Computed values

Within DFT-r2SCAN, the manganese zinc germanide Mn2ZnGe (P4/mmm, #123) is found to have an imaginary part of the interband dielectric function at 0.5 eV of 46, an imaginary part of the interband dielectric function at 0.75 eV of 32, an imaginary part of the interband dielectric function at 1 eV of 41, an imaginary part of the interband dielectric function at 1.25 eV of 34, an imaginary part of the interband dielectric function at 1.5 eV of 22 and an imaginary part of the interband dielectric function at 2 eV of 19.
Within DFT-r2SCAN, ordered Hg0.5Zn0.5S (P-4m2, #115) is found to have a number of electrons in occupied 5d states per Hg atom of 10, a centroid of the occupied Hg 5d PDOS (E_VBM = 0) of -6.42 eV, a number of electrons in occupied 3d states per Zn atom of 10, a centroid of the occupied Zn 3d PDOS (E_VBM = 0) of -6.39 eV, a number of electrons in occupied 3p states per S atom of 5.1 and a centroid of the occupied S 3p PDOS (E_VBM = 0) of -2.74 eV.
Within r2SCAN+rVV10 shifted to the HSE06 gap, Cs2K3NaCl6 (C2/m) is found to have a direct-transition absorption onset at α = 1 × 10⁴ cm⁻¹ of 6.30 eV, a calculated absorption edge offset above E_g of 0.05 eV, a direct-transition absorption onset at α = 10 × 10⁴ cm⁻¹ of 7.08 eV, a direct absorption coefficient at 589 nm of 0.00 per μm and an ideal solar conversion efficiency of a 0.5 micron thick PV cell without phonon-assisted absorption of 0.0 %.
MgSiP2 (Pna21) was studied in DFT-r2SCAN, where its number of electrons in occupied 3p states per Si atom equals 2.4, its number of electrons in occupied 3p states per P atom equals 4.2 and its centroid of the occupied P 3p PDOS (E_VBM = 0) equals -2.32 eV.
Within r2SCAN+rVV10, the rubidium cerium selenide Rb2CeSe3 (C2/m, #12) is found to have a hull distance of 2 meV per atom, an energy of cohesion of 4.07 eV atom⁻¹ and a density of 4.53 g/cc.
the potassium calcium uranium telluride K2CaUTe4 (P2/m, #10) was studied in r2SCAN+rVV10 shifted to the HSE06 gap, where its refractive index (589 nm, 31° from c) equals 2.39, its refractive index n along [010] at λ = 589 nm equals 2.64 and its refractive index at 589 nm for light polarized at 13° to a equals 2.72.
BaAg2SnTeS3 (P1) was studied in r2SCAN+rVV10, where its centroid of the occupied S 3p PDOS (E_VBM = 0) equals -3.47 eV.
triple perovskite barium cobalt tantalate was studied in r2SCAN+U, where its Pugh's ratio B/G equals 1.91, its longitudinal sound velocity equals 5.72 km/s, its v_t equals 3.18 km/s, its mean sound speed equals 3.54 km/s, its Debye temperature T_D equals 440 K and its minimum phonon thermal conductivity equals 1.2 W/mK.
Within r2SCAN+rVV10 shifted to the HSE06 gap, C10H6Cl4CuF2N2 (P-1, #2) is found to have a direct-transition absorption onset at α = 1 × 10⁴ cm⁻¹ of 3.41 eV, a calculated absorption edge offset above E_g of 0.01 eV, a direct-transition absorption onset at α = 10 × 10⁴ cm⁻¹ of 4.90 eV, a direct absorption coefficient at 589 nm of 0.00 per μm and an ideal solar conversion efficiency of a 0.5 micron thick PV cell without phonon-assisted absorption of 0.6 %.
Within DFT-r2SCAN, Hf6MnIr5 intermetallic (Immm, #71) is found to have a mean Bader charge on hafnium atoms of 1.70 e, a mean Bader charge on manganese atoms of -0.57 e and a mean Bader charge on iridium atoms of -1.92 e.
GaIn2RhSc3Ge2 (Amm2, #38) was studied in DFT-r2SCAN, where its CIELAB lightness equals 76, its redness (a*) equals -1, its CIELAB b* (+ yellow, − blue) equals -3 and its colour coordinate C* (CIELAB) equals 3.
Within r2SCAN+U, orthorhombic perovskite VCaO3 is found to have an a-axis electron effective mass of 0.65 m_0, a conduction-band effective mass along c of 0.86 m_0 and a m_e* along b of 5.5 m_0.